Computed values

EAM (force field) gives Pt3Co (space group Pm-3m) a max. Γ phonon freq. (computed cell) of 209.8 1/cm. PET-OMat-S (machine-learned potential) predicts that AlCuNi (space group Cmcm, no. 63) (remark: doubtful: it relaxed to a cell whose proportions differ from the given one's by over 8%) has an atomic volume of 12 Å^3/atom. GGA-PBEsol gives PdSiY₂ (space group Amm2, no. 38) (remark: without LO-TO splitting) an ω_max(Γ) of 279 1/cm. GGA-PBEsol predicts that Hf₂N₃Ti₂ (space group I4/mmm, no. 139) has an atomic volume of 12 Å^3/atom. WC gives Hf₂IrMn₃ (space group R3̄m, no. 166) (-3% (112̄0) biaxial strain) (remark: not the ground state) a net magnetization of 0.8 μB/atom. GGA-PBEsol gives Cu₃SrZn₂ (space group P6/mmm, no. 191) (lattice parameters set to SrRh₃Zn₂ values) a basal-plane ρ_e-ph at room temperature of 12.98 uOhm cm, an e-ph resistivity at room temperature (I ∥ c) of 5.513 uOhm cm, a λ of 0.331 and a mean free path l_e of conduction electrons at room temperature of 12.54 nm. GAM gives GaN₆Sc₃Y₂ (space group P6̄m2, no. 187) a ⟨ε_∞⟩ of 7.295 and a static refractive index n(0) averaged over directions of 2.701. AM05 gives BaBiRb (space group P6₃/mmc, no. 194) a minimum optical phonon frequency ω_min at the Γ point (imaginary modes negative) of 51.68 1/cm. HSE gives Cs2HfBr4I2 (space group I4/mmm) a calculated E_gap of 3.7 eV. r²SCAN predicts that CsHS (space group P2₁/m, no. 11) has a calculated E_gap of 3.7 eV. r²SCAN+rVV10 predicts that TiCuSiP (space group P4/nmm) has an atomic volume of 14 Å^3/atom. PET-MAD-S 1.6 (machine-learned potential) gives Be₂Cd₃S₄Se (space group Cm, no. 8) a heat of formation of -0.9 eV/atom.